Calculated properties

[harmonic transition-state theory on r2SCAN+rVV10//rev-vdW-DF2] dissociation of adsorbed BO into adsorbed B and O on Si-terminated tetragonal MoSi2(112) (remark: the same calculation in rev-vdW-DF2 missed its lab check on barriers; a lower path, on which other bonds change too, may exist): log10 of the forward rate coefficient in s⁻¹ at 200 °C = -5.8, log10 of the forward rate coefficient in s⁻¹ at 300 °C = -2.6, log10 of the forward rate coefficient in s⁻¹ at 400 °C = -0.2
[harmonic transition-state theory on r2SCAN+rVV10//rev-vdW-DF2] the reaction CH3N(CH2)CH3* → CH3N(CH2)CH2* + H* on Pt(111) (remark: the same calculation in rev-vdW-DF2 missed its lab check on barriers): log10 of the forward rate coefficient in s⁻¹ at 200 °C = 7.7, log10 of the forward rate coefficient in s⁻¹ at 300 °C = 8.9, log10 of the forward rate coefficient in s⁻¹ at 400 °C = 9.8, lg(k_rev/s⁻¹) at 300 °C, site-normalised, unit coverages = 5.6
[harmonic transition-state theory on RPBE//rev-vdW-DF2] reaction Ir(acac)2* + H* → Ir(acac)* + Hacac* on Al/Ir-terminated IrAl(110), Hacac: acetylacetone (enol), acac: acetylacetonate (remark: the barrier may be far too high, as the path may not begin at the reactant's lowest pose; DFT didn't follow the whole path): log10 of the forward rate constant in site⁻¹ s⁻¹ at 200 °C and unit coverages = -9.9, log10 of the forward rate constant in site⁻¹ s⁻¹ at 300 °C and unit coverages = -5.8, log10 of the forward rate constant in site⁻¹ s⁻¹ at 400 °C and unit coverages = -2.9, lg(k_rev/s⁻¹) at 300 °C, site-normalised, unit coverages = -4.4
[harmonic transition-state theory on rev-vdW-DF2] elementary step CH3C(CH2)N* → CH3C(CH)N* + H* at the Al/Ni-terminated (110) surface of NiAl (remark: this method missed its lab check on barriers): log10 of the forward rate coefficient in s⁻¹ at 200 °C = 7.2, log10 of the forward rate coefficient in s⁻¹ at 300 °C = 8.2, log10 of the forward rate coefficient in s⁻¹ at 400 °C = 9.0, lg(k_rev/s⁻¹) at 300 °C, site-normalised, unit coverages = 8.4
[harmonic transition-state theory on r2SCAN+rVV10//rev-vdW-DF2] elementary step CH3C(C)NC* → CH2C(C)NC* + H* at the Co/Si-terminated (100) surface of CoSi (remark: the same calculation in rev-vdW-DF2 missed its lab check on barriers; the slab's lower magnetic state isn't used): log10 of the forward rate coefficient in s⁻¹ at 200 °C = 7.7, log10 of the forward rate coefficient in s⁻¹ at 300 °C = 8.6, log10 of the forward rate coefficient in s⁻¹ at 400 °C = 9.2, lg(k_rev/s⁻¹) at 300 °C, site-normalised, unit coverages = 9.6
[harmonic transition-state theory on optB88-vdW//rev-vdW-DF2] CH2CNCH2(ads) → CH2CN(ads) + CH2(ads) on NiSi2(111) with Si termination (remark: the same calculation in rev-vdW-DF2 missed its lab check on barriers): log10 of the forward rate coefficient in s⁻¹ at 200 °C = 5.4, log10 of the forward rate coefficient in s⁻¹ at 300 °C = 7.0, log10 of the forward rate coefficient in s⁻¹ at 400 °C = 8.1, lg(k_rev/s⁻¹) at 300 °C, site-normalised, unit coverages = 5.3
[harmonic transition-state theory on RPBE//rev-vdW-DF2] surface reaction CH2C(O)CHCC(C)CC* + O* ⟶ CHC(O)CHCC(C)CC* + OH* on the Ru(10-11) slab: log10 of the forward rate constant in site⁻¹ s⁻¹ at 200 °C and unit coverages = 1.4, log10 of the forward rate constant in site⁻¹ s⁻¹ at 300 °C and unit coverages = 3.4, log10 of the forward rate constant in site⁻¹ s⁻¹ at 400 °C and unit coverages = 4.8, lg(k_rev/s⁻¹) at 300 °C, site-normalised, unit coverages = 8.0
[harmonic transition-state theory on RPBE//rev-vdW-DF2] MoO(CH2CHCHCH2)* → MoO* + CH2CHCHCH2* on Mo(110) (remark: close to its periodic image, so may depend on the cell's size): log10 of the forward rate coefficient in s⁻¹ at 200 °C = 4.3, log10 of the forward rate coefficient in s⁻¹ at 300 °C = 5.9, log10 of the forward rate coefficient in s⁻¹ at 400 °C = 7.1
[harmonic transition-state theory on RPBE//rev-vdW-DF2] the reaction RhCl(CO)2* → RhCl(CO)* + CO* on Rh(111) precovered with 6.0 H per nm², 1.01 nm² cell (remark: the saddle has no imaginary mode on a rigid slab; the saddle is mainly another motion than the bond's breaking; may be too fast, as any rise to the separated fragments isn't counted): log10 of the forward rate coefficient in s⁻¹ at 200 °C = 10.6, log10 of the forward rate coefficient in s⁻¹ at 300 °C = 11.0, log10 of the forward rate coefficient in s⁻¹ at 400 °C = 11.2, log10 of the reactive sticking probability at 300 °C, assuming no blocking by the layer = 0.0
[harmonic transition-state theory on rev-vdW-DF2] the reaction SiF3N(CH3)2* → N(CH3)2* + SiF3* on Si-terminated Mo3Si(110) (remark: this method missed its lab check on barriers; DFT didn't follow the whole path): log10 of the forward rate coefficient in s⁻¹ at 200 °C = 7.9, log10 of the forward rate coefficient in s⁻¹ at 300 °C = 8.5, log10 of the forward rate coefficient in s⁻¹ at 400 °C = 8.9, lg(k_rev/s⁻¹) at 300 °C, site-normalised, unit coverages = 4.6, log10 of the reactive sticking coefficient at 300 °C = -4.1
[harmonic transition-state theory on optB88-vdW//rev-vdW-DF2] elementary step CH3CH(CH3)NC(CH2)NC(CH3)CH3* → CH3CH(CH2)NC(CH2)NC(CH3)CH3* + H* at the Ni/Si-terminated (111) surface of NiSi (remark: the same calculation in rev-vdW-DF2 missed its lab check on barriers): log10 of the forward rate coefficient in s⁻¹ at 200 °C = -5.5, log10 of the forward rate coefficient in s⁻¹ at 300 °C = -2.3, log10 of the forward rate coefficient in s⁻¹ at 400 °C = 0.0
[harmonic transition-state theory on r2SCAN+rVV10//rev-vdW-DF2] AlFI3* → AlI3* + F* on the Al-terminated Al3Ti(110) surface (remark: the same calculation in rev-vdW-DF2 missed its lab check on barriers; the path may rise further; only an estimate, as no saddle converged; further bonds break past the saddle): log10 of the forward rate coefficient in s⁻¹ at 200 °C = 2.2, log10 of the forward rate coefficient in s⁻¹ at 300 °C = 4.0, log10 of the forward rate coefficient in s⁻¹ at 400 °C = 5.3, lg(k_rev/s⁻¹) at 300 °C, site-normalised, unit coverages = -0.4
[harmonic transition-state theory on r2SCAN+rVV10//rev-vdW-DF2] the reaction CoCp(CO)2* + H* → Co(CO)2* + CpH* on Al/Co-terminated CoAl(110) (remark: the same calculation in rev-vdW-DF2 missed its lab check on barriers; the program warned about an electronic state; the energy of spin polarization is rev-vdW-DF2's; only an estimate, as no saddle converged; the slab's lower magnetic state isn't used): log10 of the forward rate constant in site⁻¹ s⁻¹ at 200 °C and unit coverages = -1.7, log10 of the forward rate constant in site⁻¹ s⁻¹ at 300 °C and unit coverages = 1.2, log10 of the forward rate constant in site⁻¹ s⁻¹ at 400 °C and unit coverages = 3.3
[harmonic transition-state theory on RPBE//rev-vdW-DF2] Ru(CH3C(O)CC(CH3)O)* → Ru* + CH3C(O)CC(CH3)O* on the Al-terminated RuAl(100) surface: log10 of the forward rate coefficient in s⁻¹ at 200 °C = 6.2, log10 of the forward rate coefficient in s⁻¹ at 300 °C = 7.4, log10 of the forward rate coefficient in s⁻¹ at 400 °C = 8.2, lg(k_rev/s⁻¹) at 300 °C, site-normalised, unit coverages = 1.3
[harmonic transition-state theory on r2SCAN+rVV10//rev-vdW-DF2] the reaction BOC(CH3)(CHC(CH3)(O))* → acac* + B* on Ir(111), acac: acetylacetonate (remark: the same calculation in rev-vdW-DF2 missed its lab check on barriers): log10 of the forward rate coefficient in s⁻¹ at 200 °C = -4.6, log10 of the forward rate coefficient in s⁻¹ at 300 °C = -1.3, log10 of the forward rate coefficient in s⁻¹ at 400 °C = 0.9, lg(k_rev/s⁻¹) at 300 °C, site-normalised, unit coverages = 6.5
[harmonic transition-state theory on rev-vdW-DF2] the reaction CH3C(CH2)NC(CH3)NC(CH2)CH2* + O* → CH3C(CH)NC(CH3)NC(CH2)CH2* + OH* on Cu(111) (remark: this method missed its lab check on barriers): log10 of the forward rate constant in site⁻¹ s⁻¹ at 200 °C and unit coverages = 6.2, log10 of the forward rate constant in site⁻¹ s⁻¹ at 300 °C and unit coverages = 7.4, log10 of the forward rate constant in site⁻¹ s⁻¹ at 400 °C and unit coverages = 8.2, lg(k_rev/s⁻¹) at 300 °C, site-normalised, unit coverages = 5.9
[harmonic transition-state theory on RPBE//rev-vdW-DF2] the reaction SiHN(C(CH3)(NCH(CH3)2))(CH(CH3)2)* → SiN(C(CH3)(NCH(CH3)2))(CH(CH3)2)* + H* on Si-terminated CoSi2(111): log10 of the forward rate coefficient in s⁻¹ at 200 °C = 7.7, log10 of the forward rate coefficient in s⁻¹ at 300 °C = 8.6, log10 of the forward rate coefficient in s⁻¹ at 400 °C = 9.2, lg(k_rev/s⁻¹) at 300 °C, site-normalised, unit coverages = 0.9
[harmonic transition-state theory on RPBE//rev-vdW-DF2] reaction Cu(dmap)2* → Cu(CH3N(CH3)CH2CH(CH2)O)(dmap)* + H* on Al-terminated θ-CuAl2(001) precovered with 3.8 CH3 per nm², 1.83 nm² cell, dmap: 1-dimethylamino-2-propoxide (remark: the surface itself rearranges; the layer rearranges into a higher form than its reference, and a lower one may exist; the search may have missed a lower arrangement of the layer; may be too fast, as any rise to the separated fragments isn't counted): log10 of the forward rate coefficient in s⁻¹ at 200 °C = -2.4, log10 of the forward rate coefficient in s⁻¹ at 300 °C = 0.2, log10 of the forward rate coefficient in s⁻¹ at 400 °C = 2.1, log10 of the reactive sticking probability at 300 °C, assuming no blocking by the layer = -7.6
[harmonic transition-state theory on rev-vdW-DF2] reaction AlH(N(CH3)2)2* → AlH(N(CH3)2)* + N(CH3)2* on Al-terminated γ-TiAl(110) (remark: this method missed its lab check on barriers): log10 of the forward rate coefficient in s⁻¹ at 200 °C = 3.8, log10 of the forward rate coefficient in s⁻¹ at 300 °C = 5.6, log10 of the forward rate coefficient in s⁻¹ at 400 °C = 6.8, lg(k_rev/s⁻¹) at 300 °C, site-normalised, unit coverages = 7.4, log10 of the reactive sticking coefficient at 300 °C = 0.0
[harmonic transition-state theory on r2SCAN+rVV10//rev-vdW-DF2] reaction C6H6* → cyclo[CCHCHCHCHCH]* + H* on Si-terminated tetragonal WSi2(112) (remark: the same calculation in rev-vdW-DF2 missed its lab check on barriers): log10 of the forward rate coefficient in s⁻¹ at 200 °C = 0.5, log10 of the forward rate coefficient in s⁻¹ at 300 °C = 3.0, log10 of the forward rate coefficient in s⁻¹ at 400 °C = 4.7, lg(k_rev/s⁻¹) at 300 °C, site-normalised, unit coverages = -2.4, log10 of the reactive sticking coefficient at 300 °C = -4.8
[harmonic transition-state theory on optB88-vdW//rev-vdW-DF2] decomposition of surface-bound CH3C(CH3)N to surface-bound CH3C(CH2)N and hydrogen adatom on W(110) (remark: the same calculation in rev-vdW-DF2 missed its lab check on barriers): log10 of the forward rate coefficient in s⁻¹ at 200 °C = 7.2, log10 of the forward rate coefficient in s⁻¹ at 300 °C = 8.2, log10 of the forward rate coefficient in s⁻¹ at 400 °C = 8.9, lg(k_rev/s⁻¹) at 300 °C, site-normalised, unit coverages = 2.7
[harmonic transition-state theory on RPBE//rev-vdW-DF2] the reaction CH3C(C)N* → CH2C(C)N* + H* on Al-terminated Al3Ta(110): log10 of the forward rate coefficient in s⁻¹ at 200 °C = -3.4, log10 of the forward rate coefficient in s⁻¹ at 300 °C = -0.7, log10 of the forward rate coefficient in s⁻¹ at 400 °C = 1.3, lg(k_rev/s⁻¹) at 300 °C, site-normalised, unit coverages = 7.1
[harmonic transition-state theory on optB88-vdW//rev-vdW-DF2] elementary step *CH3C → *CH2C + *H on the Si/Ti-terminated (131) facet of TiSi2 (C54 structure, a < b < c) (remark: the same calculation in rev-vdW-DF2 missed its lab check on barriers): log10 of the forward rate coefficient in s⁻¹ at 200 °C = 7.4, log10 of the forward rate coefficient in s⁻¹ at 300 °C = 8.3, log10 of the forward rate coefficient in s⁻¹ at 400 °C = 9.0, lg(k_rev/s⁻¹) at 300 °C, site-normalised, unit coverages = 9.1
[harmonic transition-state theory on RPBE//rev-vdW-DF2] the reaction Ni(dmap)2* → Ni(dmap)* + dmap* on Ni-terminated δ-Ni2Si(100) (axes b < a < c), dmap: 1-dimethylamino-2-propoxide (remark: DFT didn't follow the whole path): log10 of the forward rate coefficient in s⁻¹ at 200 °C = 8.4, log10 of the forward rate coefficient in s⁻¹ at 300 °C = 9.3, log10 of the forward rate coefficient in s⁻¹ at 400 °C = 10.0, lg(k_rev/s⁻¹) at 300 °C, site-normalised, unit coverages = -6.8, log10 of the reactive sticking coefficient at 300 °C = -6.6
[harmonic transition-state theory on rev-vdW-DF2] reaction Ru(cyclo[C(CHCH3)CHCHCHCH])(EtCp)* → Ru(EtCp)* + cyclo[C(CHCH3)CHCHCHCH]* on Ru/Si-terminated CsCl-type RuSi(110) (remark: this method missed its lab check on barriers): log10 of the forward rate coefficient in s⁻¹ at 200 °C = 10.8, log10 of the forward rate coefficient in s⁻¹ at 300 °C = 11.2, log10 of the forward rate coefficient in s⁻¹ at 400 °C = 11.5, lg(k_rev/s⁻¹) at 300 °C, site-normalised, unit coverages = 3.3
[harmonic transition-state theory on optB88-vdW//rev-vdW-DF2] Ta(NH2)(HI)I(ads) → Ta(NH2)I(ads) + HI(ads) on ε-TaN(10-11) (N termination) (remark: the same calculation in rev-vdW-DF2 missed its lab check on barriers; only an estimate, as no saddle converged): log10 of the forward rate coefficient in s⁻¹ at 200 °C = 9.9, log10 of the forward rate coefficient in s⁻¹ at 300 °C = 10.4, log10 of the forward rate coefficient in s⁻¹ at 400 °C = 10.7, lg(k_rev/s⁻¹) at 300 °C, site-normalised, unit coverages = 6.8
[harmonic transition-state theory on rev-vdW-DF2] CCHNC* → CHC* + CN* on Ni(111) (remark: this method missed its lab check on barriers): log10 of the forward rate coefficient in s⁻¹ at 200 °C = 2.2, log10 of the forward rate coefficient in s⁻¹ at 300 °C = 4.2, log10 of the forward rate coefficient in s⁻¹ at 400 °C = 5.7, lg(k_rev/s⁻¹) at 300 °C, site-normalised, unit coverages = 2.8
[harmonic transition-state theory on r2SCAN+rVV10//rev-vdW-DF2] the reaction Rh(CH3CH(CH2)CH3)F3* → Rh(CH3CH(CH2)CH3)F2* + F* on Al/Rh-terminated RhAl(110) (remark: the same calculation in rev-vdW-DF2 missed its lab check on barriers): log10 of the forward rate coefficient in s⁻¹ at 200 °C = 8.8, log10 of the forward rate coefficient in s⁻¹ at 300 °C = 9.7, log10 of the forward rate coefficient in s⁻¹ at 400 °C = 10.2, lg(k_rev/s⁻¹) at 300 °C, site-normalised, unit coverages = 8.3